Ce1 Mn1 Na1 S3 (No. 62) | DFT (r2SCAN) | computed smallest direct gap: 0.93 eV
Mn15 O24 Sn1 (No. 148) | hybrid DFT (HSE06) | computed smallest direct gap: 0.19 eV
NaTaSiO5 (C2/c) | hybrid DFT (HSE06) | computed smallest direct gap: 5.52 eV | computed band gap in the presence of spin-orbit coupling: 5.44 eV | computed E_g^dir (with SOC): 5.47 eV
Br1 Cl6 Tc1 Tl2 (No. 1) | hybrid DFT (HSE06) | computed smallest direct gap: 1.78 eV
RaZnOS (Cmcm) | hybrid DFT (HSE06) | computed smallest direct gap: 3.30 eV | computed band gap in the presence of spin-orbit coupling: 3.27 eV | computed E_g^dir (with SOC): 3.27 eV
C4H7N9 (No. 14) | hybrid DFT (HSE06) | computed smallest direct gap: 4.65 eV | computed band gap in the presence of spin-orbit coupling: 4.65 eV
F2 O3 Pt2 (No. 2) | hybrid DFT (HSE06) | computed smallest direct gap: 0.97 eV
Ag1 F5 Li1 Rh1 (No. 15) | hybrid DFT (HSE06) | computed smallest direct gap: 3.59 eV | computed band gap in the presence of spin-orbit coupling: 3.52 eV
C14H16CdN2O6S (No. 15) | hybrid DFT (HSE06) | computed smallest direct gap: 3.51 eV | computed band gap in the presence of spin-orbit coupling: 3.51 eV
Cl6 Ti1 Tl3 (No. 14) | hybrid DFT (HSE06) | computed smallest direct gap: 2.54 eV | computed band gap in the presence of spin-orbit coupling: 2.51 eV
Al2 Ca3 N4 (No. 58) | hybrid DFT (HSE06) | computed smallest direct gap: 3.03 eV | computed band gap in the presence of spin-orbit coupling: 2.85 eV
Gd1 Rb2 S4 Y1 (No. 164) | hybrid DFT (HSE06) | computed smallest direct gap: 3.28 eV
Cl1 I2 Sc2 (No. 12) | hybrid DFT (HSE06) | computed smallest direct gap: 1.37 eV | computed band gap in the presence of spin-orbit coupling: 1.02 eV | computed E_g^dir (with SOC): 1.36 eV
Al1 Rb1 S4 Th1 (No. 11) | r2SCAN+rVV10 | computed smallest direct gap: 2.85 eV | computed band gap in the presence of spin-orbit coupling: 2.64 eV
YSbI6 (C2) | hybrid DFT (HSE06) | computed smallest direct gap: 3.12 eV | computed band gap in the presence of spin-orbit coupling: 2.75 eV | computed E_g^dir (with SOC): 2.80 eV
Ag3 Cl8 Hg1 Na3 (No. 166) | hybrid DFT (HSE06) | computed smallest direct gap: 3.42 eV | computed band gap in the presence of spin-orbit coupling: 3.39 eV | computed E_g^dir (with SOC): 3.39 eV